Crystal	Symmetry	Case	Functional	Remark	Spin polarization around the Fermi energy [%]
EuHg3	P63/mmc	(0001) surface, 5.0 Å film	HSE06 hybrid DFT	not the ground state; doubtful	23.52